Calculated properties

kesterite Cu2ZnGeTe4(211) surface | r2SCAN+rVV10 | γ_surf: 0.55 J/m2
Ni2GaGe3(131) surface (No. 20), ISPIN = 1 | DFT-r2SCAN | γ_surf: 1.12 J/m2
fluorite-type PtAl2(211) surface (No. 225) | DFT-r2SCAN | γ_surf: 1.63 J/m2
Ag8Ta3Nb4AsO24(100) surface (No. 139) | DFT-r2SCAN | γ_surf: 0.98 J/m2